Relaxed structures from a DFT study of the Zn vacancy at the perfect basal screw dislocation in ZnO (P63mc)

They can include metastable forms and reference structures, such as a clean host or a free molecule. Learned potentials proposed many of the starting structures, and made any amorphous part.

The defect in the perfect supercell (O288Zn287, charge +2, net moment 1.8 μB), relaxed in r2SCAN:
575
Lattice="16.8108 -15.6338 0 16.8108 15.6338 0 0 0 12.941" pbc="T T T"
O 18.679 -13.551 0.002
Zn 14.944 -12.998 0.039
O 14.946 -11.041 0.002
Zn 18.674 -10.477 0.006
Zn 13.074 -10.42 0.002
O 18.678 -8.481 0
O 13.078 -8.447 -0.001
Zn 9.349 -7.831 -0.001
Zn 14.947 -7.822 0.003
Zn 20.534 -7.826 -0.001
O 14.948 -5.845 0
O 20.543 -5.847 0
O 26.143 -5.845 0.002
Zn 13.083 -5.22 -0.001
Zn 18.677 -5.214 0.002
Zn 24.276 -5.214 0.002
O 18.678 -3.237 -0.001
O 24.278 -3.237 0.002
O 29.879 -3.247 0.007
Zn 20.544 -2.607 0.001
Zn 26.144 -2.615 0.005
O 31.728 -0.657 0.039
O 20.546 -0.629 0
O 26.151 -0.636 0.003
Zn 18.679 -0.003 -0.001
Zn 24.28 -0.007 0.002
Zn 29.829 -0.013 0.049
O 24.287 1.971 0
O 29.9 1.96 0.002
Zn 20.546 2.601 0
Zn 26.154 2.597 0.001
O 20.547 4.583 -0.001
O 26.156 4.575 0
Zn 18.677 5.199 -0.001
Zn 24.288 5.201 0.001
O 13.061 7.177 0.001
O 18.677 7.189 -0.001
O 24.288 7.183 0
Zn 9.333 7.812 -0.001
Zn 14.928 7.795 0.004
Zn 20.556 7.785 0
O 14.932 9.781 0.003
Zn 18.65 10.257 0.046
Zn 13.059 10.403 0.008
Zn 14.934 12.991 0.036
O 18.63 12.238 0.085
O 15.865 -13.667 1.629
Zn 17.758 -13.08 1.596
O 12.147 -11.06 1.617
O 17.737 -11.066 1.635
Zn 15.885 -10.428 1.631
Zn 21.473 -10.414 1.61
O 10.28 -8.455 1.617
O 15.878 -8.451 1.619
O 21.476 -8.442 1.617
Zn 12.148 -7.825 1.619
Zn 17.749 -7.833 1.612
Zn 23.342 -7.815 1.616
O 17.749 -5.853 1.616
O 6.54 -5.841 1.614
O 12.148 -5.848 1.616
O 23.343 -5.84 1.618
Zn 10.283 -5.227 1.613
Zn 15.883 -5.22 1.617
Zn 21.474 -5.215 1.617
Zn 27.073 -5.224 1.622
O 4.649 -3.218 1.591
O 10.274 -3.247 1.607
O 15.88 -3.242 1.615
O 21.477 -3.237 1.617
O 27.075 -3.246 1.623
Zn 6.54 -2.64 1.606
Zn 12.146 -2.62 1.613
Zn 17.745 -2.609 1.616
Zn 23.343 -2.611 1.62
Zn 28.941 -2.632 1.633
O 28.928 -0.651 1.647
O 6.526 -0.648 1.598
O 12.139 -0.641 1.61
O 17.746 -0.631 1.616
O 23.348 -0.632 1.619
Zn 10.279 -0.013 1.601
Zn 15.878 -0.008 1.614
Zn 21.479 -0.005 1.618
Zn 27.062 -0.008 1.631
Zn 32.725 -0.006 1.645
O 4.677 1.987 1.615
O 10.261 1.963 1.61
O 15.873 1.971 1.615
O 21.483 1.974 1.616
O 27.089 1.968 1.619
Zn 6.562 2.642 1.602
Zn 12.134 2.592 1.613
Zn 17.741 2.596 1.616
Zn 23.351 2.597 1.618
Zn 28.954 2.599 1.623
O 6.536 4.596 1.614
O 12.128 4.57 1.616
O 17.74 4.579 1.617
O 23.354 4.576 1.617
Zn 10.264 5.202 1.615
Zn 15.862 5.179 1.618
Zn 21.485 5.196 1.62
Zn 27.089 5.201 1.619
O 10.26 7.179 1.617
O 15.853 7.159 1.621
O 21.487 7.18 1.619
Zn 17.726 7.741 1.64
Zn 12.129 7.801 1.621
Zn 23.355 7.804 1.618
O 12.131 9.781 1.624
Zn 15.859 10.379 1.639
Zn 21.487 10.392 1.628
O 15.854 12.349 1.635
O 0.856 -0.72 1.74
O 17.713 9.718 1.66
Zn 17.72 13.021 1.654
Zn 4.83 0.13 1.947
Zn 14.942 -13.039 3.248
O 14.942 -11.063 3.243
O 20.545 -11.041 3.233
Zn 13.077 -10.432 3.239
Zn 18.664 -10.426 3.237
O 13.08 -8.455 3.235
O 18.677 -8.45 3.239
O 24.273 -8.445 3.235
Zn 9.348 -7.831 3.234
Zn 14.947 -7.824 3.236
Zn 20.541 -7.817 3.235
O 9.346 -5.85 3.231
O 14.949 -5.847 3.235
O 20.544 -5.841 3.236
O 26.141 -5.847 3.239
Zn 7.483 -5.229 3.236
Zn 13.083 -5.222 3.233
Zn 18.676 -5.216 3.233
Zn 24.275 -5.215 3.237
O 29.879 -3.252 3.246
O 7.469 -3.243 3.22
O 13.078 -3.244 3.229
O 18.677 -3.238 3.234
O 24.276 -3.238 3.238
Zn 3.709 -2.648 3.239
Zn 9.349 -2.633 3.228
Zn 14.946 -2.614 3.231
Zn 20.543 -2.609 3.235
Zn 26.143 -2.617 3.242
O 3.71 -0.661 3.242
O 9.351 -0.651 3.224
O 14.944 -0.636 3.231
O 20.546 -0.631 3.235
O 26.142 -0.639 3.247
Zn 1.819 -0.01 3.21
Zn 7.515 -0.017 3.241
Zn 13.078 -0.014 3.227
Zn 18.677 -0.006 3.235
Zn 24.275 -0.007 3.24
O 7.459 1.955 3.218
O 13.065 1.964 3.23
O 18.677 1.973 3.234
O 24.285 1.971 3.236
O 29.882 1.968 3.241
Zn 3.701 2.637 3.243
Zn 9.336 2.596 3.229
Zn 14.935 2.587 3.235
Zn 20.547 2.591 3.235
Zn 26.153 2.596 3.238
O 9.328 4.57 3.232
O 14.931 4.565 3.239
O 20.55 4.571 3.235
O 26.156 4.574 3.236
Zn 7.468 5.217 3.238
Zn 13.064 5.192 3.235
Zn 18.679 5.179 3.243
Zn 24.288 5.2 3.235
O 13.058 7.17 3.238
O 24.289 7.18 3.232
Zn 9.332 7.81 3.236
Zn 14.927 7.786 3.244
Zn 20.545 7.791 3.237
O 20.544 9.777 3.229
Zn 13.062 10.403 3.245
Zn 14.935 13.017 3.244
O 18.677 -13.671 3.255
O 31.727 -0.642 3.251
Zn 29.874 -0.007 3.253
O 18.682 7.159 3.251
O 14.924 9.764 3.252
Zn 18.665 10.377 3.251
O 18.675 12.348 3.261
O 6.541 -5.854 4.847
Zn 10.285 -5.23 4.849
O 4.675 -3.255 4.836
O 10.28 -3.25 4.843
Zn 6.542 -2.627 4.844
Zn 12.15 -2.62 4.848
O 6.529 -0.641 4.829
O 12.15 -0.642 4.847
Zn 10.292 -0.014 4.843
O 4.662 1.959 4.835
O 10.264 1.962 4.844
Zn 6.533 2.599 4.841
Zn 12.136 2.591 4.849
O 6.531 4.571 4.847
Zn 21.484 10.394 4.848
O 15.877 -13.678 4.863
Zn 17.74 -13.041 4.862
O 12.146 -11.061 4.858
O 17.746 -11.065 4.863
Zn 15.879 -10.43 4.856
Zn 21.48 -10.414 4.851
O 10.281 -8.456 4.851
O 15.88 -8.454 4.855
O 21.477 -8.443 4.853
Zn 12.149 -7.829 4.853
Zn 17.743 -7.817 4.852
Zn 23.343 -7.814 4.853
O 12.15 -5.851 4.85
O 17.746 -5.841 4.853
O 23.343 -5.839 4.855
Zn 15.879 -5.214 4.852
Zn 21.475 -5.211 4.852
Zn 27.073 -5.223 4.857
O 15.877 -3.237 4.851
O 21.476 -3.234 4.854
O 27.079 -3.244 4.859
Zn 17.744 -2.61 4.851
Zn 23.343 -2.611 4.855
Zn 28.945 -2.622 4.861
O 0.931 -0.646 4.889
O 17.744 -0.631 4.852
O 23.344 -0.633 4.857
O 28.945 -0.643 4.867
Zn 4.66 -0.014 4.874
Zn 15.875 -0.012 4.852
Zn 21.476 -0.007 4.854
Zn 27.078 -0.01 4.86
Zn 32.683 -0.024 4.853
O 15.87 1.967 4.853
O 21.482 1.972 4.854
O 27.086 1.967 4.856
Zn 17.739 2.587 4.854
Zn 23.35 2.595 4.854
Zn 28.952 2.596 4.86
O 12.13 4.569 4.853
O 17.737 4.567 4.857
O 23.354 4.574 4.852
Zn 10.265 5.199 4.851
Zn 15.868 5.187 4.855
Zn 21.484 5.194 4.853
Zn 27.089 5.2 4.854
O 10.26 7.176 4.853
O 15.867 7.167 4.858
O 21.486 7.175 4.851
Zn 12.128 7.8 4.855
Zn 17.735 7.786 4.86
Zn 23.354 7.797 4.851
O 12.128 9.779 4.86
O 17.73 9.765 4.867
Zn 15.866 10.401 4.858
O 15.873 12.382 4.861
Zn 17.738 13.012 4.857
O 3.718 -0.663 6.448
Zn 7.502 -0.012 6.438
O 18.68 -13.677 6.489
Zn 14.943 -13.036 6.47
O 14.948 -11.062 6.476
O 20.546 -11.056 6.465
Zn 13.08 -10.431 6.473
Zn 18.679 -10.417 6.469
O 13.081 -8.455 6.471
O 24.273 -8.453 6.468
O 18.678 -8.445 6.471
Zn 9.349 -7.833 6.468
Zn 14.946 -7.819 6.468
Zn 20.543 -7.811 6.468
O 9.349 -5.853 6.466
O 14.948 -5.843 6.47
O 20.545 -5.837 6.471
O 26.14 -5.849 6.474
Zn 7.484 -5.234 6.461
Zn 13.081 -5.22 6.468
Zn 18.677 -5.209 6.47
Zn 24.275 -5.214 6.472
O 7.483 -3.252 6.45
O 13.076 -3.242 6.468
O 18.677 -3.233 6.471
O 24.277 -3.237 6.473
O 29.886 -3.249 6.477
Zn 3.735 -2.645 6.453
Zn 9.353 -2.625 6.46
Zn 14.944 -2.613 6.469
Zn 20.544 -2.607 6.472
Zn 26.144 -2.616 6.474
O 9.354 -0.646 6.456
O 14.942 -0.635 6.471
O 20.546 -0.63 6.473
O 26.145 -0.638 6.475
O 31.762 -0.644 6.493
Zn 1.854 -0.016 6.482
Zn 13.075 -0.012 6.47
Zn 18.677 -0.007 6.472
Zn 24.277 -0.007 6.473
Zn 29.89 -0.013 6.471
O 7.465 1.963 6.456
O 13.065 1.966 6.468
O 18.677 1.972 6.472
O 24.286 1.971 6.472
O 29.891 1.962 6.478
Zn 3.73 2.609 6.455
Zn 9.338 2.595 6.463
Zn 14.934 2.592 6.471
Zn 20.546 2.594 6.471
Zn 26.153 2.595 6.474
O 9.33 4.57 6.468
O 14.932 4.571 6.474
O 20.546 4.574 6.47
O 26.157 4.572 6.473
Zn 7.467 5.206 6.464
Zn 13.065 5.195 6.471
Zn 18.676 5.19 6.472
Zn 24.289 5.196 6.47
O 13.064 7.175 6.473
O 18.677 7.171 6.476
O 24.291 7.175 6.466
Zn 9.33 7.807 6.47
Zn 14.931 7.797 6.471
Zn 20.544 7.79 6.465
O 14.932 9.779 6.477
O 20.54 9.773 6.459
Zn 13.064 10.404 6.473
Zn 18.674 10.398 6.468
O 18.675 12.382 6.486
Zn 14.939 13.009 6.474
Zn 4.749 0.009 7.968
O 15.884 -13.665 8.095
Zn 17.741 -13.013 8.088
O 12.149 -11.063 8.092
O 17.749 -11.051 8.089
Zn 15.881 -10.413 8.084
Zn 21.482 -10.415 8.078
O 10.282 -8.456 8.087
O 15.88 -8.443 8.088
O 21.477 -8.444 8.085
Zn 12.147 -7.823 8.085
Zn 17.746 -7.811 8.088
Zn 23.344 -7.816 8.085
O 6.552 -5.859 8.08
O 12.148 -5.846 8.086
O 17.747 -5.837 8.088
O 23.343 -5.841 8.089
Zn 10.282 -5.226 8.084
Zn 15.879 -5.213 8.087
Zn 21.477 -5.209 8.089
Zn 27.072 -5.224 8.09
O 4.692 -3.275 8.054
O 10.274 -3.246 8.084
O 15.877 -3.236 8.087
O 21.478 -3.233 8.09
O 27.079 -3.245 8.093
Zn 6.557 -2.633 8.067
Zn 12.144 -2.617 8.085
Zn 17.744 -2.609 8.089
Zn 23.344 -2.608 8.091
Zn 28.945 -2.631 8.09
O 6.581 -0.652 8.061
O 12.137 -0.639 8.087
O 17.744 -0.631 8.09
O 23.349 -0.631 8.092
O 28.947 -0.65 8.082
Zn 10.272 -0.016 8.085
Zn 15.875 -0.008 8.088
Zn 21.48 -0.004 8.091
Zn 27.075 -0.011 8.087
Zn 32.695 0.002 8.09
O 4.672 1.975 8.075
O 10.26 1.961 8.084
O 15.871 1.97 8.088
O 21.482 1.974 8.09
O 27.092 1.965 8.092
Zn 6.548 2.605 8.077
Zn 12.132 2.592 8.086
Zn 17.739 2.595 8.088
Zn 23.351 2.596 8.09
Zn 28.954 2.598 8.091
O 6.534 4.576 8.084
O 12.129 4.571 8.088
O 17.737 4.576 8.09
O 23.353 4.575 8.088
Zn 10.264 5.2 8.086
Zn 15.868 5.198 8.089
Zn 21.484 5.195 8.086
Zn 27.09 5.2 8.089
O 10.262 7.178 8.088
O 15.868 7.181 8.092
O 21.487 7.178 8.083
Zn 12.129 7.803 8.088
Zn 17.736 7.794 8.084
Zn 23.359 7.793 8.083
O 12.131 9.784 8.092
O 17.737 9.781 8.089
Zn 15.867 10.4 8.087
Zn 21.495 10.377 8.065
O 15.879 12.387 8.1
Zn 17.742 12.996 8.096
O 0.942 -0.65 8.157
O 3.825 -0.677 9.553
Zn 2.035 0.054 9.582
O 18.687 -13.67 9.708
Zn 14.939 -12.992 9.682
O 14.945 -11.038 9.704
O 20.547 -11.04 9.7
Zn 13.072 -10.418 9.708
Zn 18.673 -10.412 9.711
O 13.079 -8.446 9.705
O 18.679 -8.441 9.705
O 24.274 -8.447 9.704
Zn 9.349 -7.83 9.703
Zn 14.947 -7.817 9.706
Zn 20.545 -7.813 9.703
O 9.347 -5.85 9.702
O 14.948 -5.841 9.705
O 20.546 -5.838 9.706
O 26.142 -5.845 9.709
Zn 7.484 -5.231 9.695
Zn 13.081 -5.218 9.704
Zn 18.677 -5.213 9.709
Zn 24.276 -5.213 9.707
O 7.466 -3.246 9.702
O 13.076 -3.241 9.703
O 18.678 -3.236 9.707
O 24.279 -3.236 9.708
O 29.888 -3.241 9.716
Zn 3.766 -2.656 9.651
Zn 9.344 -2.626 9.701
Zn 14.944 -2.613 9.706
Zn 20.544 -2.607 9.707
Zn 26.145 -2.615 9.709
O 9.332 -0.645 9.707
O 14.94 -0.635 9.705
O 20.546 -0.629 9.708
O 26.154 -0.636 9.71
O 31.761 -0.647 9.715
Zn 7.478 -0.021 9.698
Zn 13.074 -0.011 9.703
Zn 18.678 -0.003 9.706
Zn 24.283 -0.007 9.709
Zn 29.843 -0.014 9.686
O 7.456 1.953 9.704
O 13.067 1.967 9.702
O 18.677 1.976 9.706
O 24.288 1.972 9.708
O 29.901 1.958 9.711
Zn 3.744 2.642 9.686
Zn 9.331 2.593 9.7
Zn 14.935 2.595 9.703
Zn 20.546 2.599 9.706
Zn 26.155 2.595 9.709
O 9.327 4.569 9.703
O 14.932 4.575 9.705
O 20.546 4.581 9.705
O 26.158 4.572 9.707
Zn 7.467 5.214 9.699
Zn 13.065 5.2 9.704
Zn 18.676 5.197 9.704
Zn 24.29 5.197 9.706
O 13.065 7.181 9.707
O 18.678 7.182 9.704
O 24.292 7.177 9.704
Zn 9.331 7.811 9.705
Zn 14.93 7.805 9.706
Zn 20.55 7.788 9.698
O 14.933 9.794 9.712
O 20.551 9.779 9.693
Zn 13.058 10.407 9.709
Zn 18.684 10.372 9.694
O 18.693 12.385 9.724
Zn 14.94 12.996 9.709
Zn 4.703 0.053 11.114
O 15.87 -13.649 11.32
O 12.149 -11.062 11.325
O 17.738 -11.061 11.306
Zn 15.885 -10.416 11.326
Zn 21.477 -10.413 11.326
O 10.281 -8.455 11.322
O 15.879 -8.443 11.323
O 21.477 -8.441 11.32
Zn 12.146 -7.82 11.323
Zn 17.75 -7.826 11.332
Zn 23.342 -7.812 11.32
O 6.546 -5.849 11.316
O 12.147 -5.844 11.322
O 17.749 -5.848 11.325
O 23.344 -5.838 11.324
Zn 10.281 -5.224 11.32
Zn 15.882 -5.218 11.324
Zn 21.475 -5.213 11.326
Zn 27.074 -5.22 11.326
O 4.652 -3.25 11.313
O 10.272 -3.245 11.319
O 15.879 -3.24 11.322
O 21.477 -3.236 11.325
O 27.081 -3.24 11.327
Zn 6.537 -2.638 11.316
Zn 12.144 -2.618 11.32
Zn 17.745 -2.608 11.324
Zn 23.343 -2.61 11.325
Zn 28.944 -2.62 11.332
O 6.486 -0.649 11.331
O 12.137 -0.64 11.321
O 17.745 -0.63 11.323
O 23.348 -0.631 11.325
O 28.963 -0.636 11.332
Zn 10.276 -0.013 11.32
Zn 15.877 -0.007 11.321
Zn 21.48 -0.002 11.324
Zn 27.081 -0.01 11.329
O 4.665 1.964 11.311
O 10.263 1.964 11.317
O 15.873 1.972 11.32
O 21.482 1.977 11.323
O 27.095 1.967 11.326
Zn 6.542 2.618 11.316
Zn 12.134 2.594 11.319
Zn 17.74 2.6 11.322
Zn 23.351 2.598 11.324
Zn 28.958 2.598 11.327
O 6.533 4.582 11.317
O 12.129 4.572 11.321
O 17.738 4.582 11.324
O 23.353 4.578 11.324
Zn 10.264 5.201 11.319
Zn 15.866 5.196 11.323
Zn 21.485 5.198 11.322
Zn 27.09 5.201 11.324
O 10.262 7.179 11.322
O 15.864 7.18 11.324
O 21.487 7.183 11.319
Zn 12.129 7.804 11.324
Zn 17.731 7.786 11.316
Zn 23.36 7.797 11.319
O 12.132 9.785 11.328
O 17.73 9.784 11.315
Zn 15.854 10.396 11.331
Zn 21.492 10.371 11.306
O 15.901 12.421 11.34
Zn 17.768 -13.057 11.363
Zn 32.293 0.132 11.364
Zn 17.787 12.78 11.388
O 1.908 -0.864 11.55
O 3.066 -0.869 12.213
O 20.565 -11.06 12.936
O 24.274 -8.442 12.938
O 9.345 -5.851 12.937
Zn 7.483 -5.232 12.936
O 7.466 -3.246 12.931
O 13.078 -3.242 12.936
Zn 3.659 -2.855 12.926
Zn 9.343 -2.622 12.934
Zn 14.946 -2.615 12.939
O 9.32 -0.641 12.932
O 14.943 -0.636 12.938
Zn 7.472 0.002 12.92
Zn 13.078 -0.012 12.935
O 7.462 1.969 12.931
O 13.066 1.966 12.936
O 18.678 1.977 12.939
Zn 3.691 2.58 12.932
Zn 9.34 2.6 12.933
Zn 14.935 2.591 12.937
O 9.328 4.574 12.937
O 14.93 4.57 12.937
Zn 7.469 5.221 12.932
Zn 13.063 5.197 12.939
O 20.558 9.782 12.939
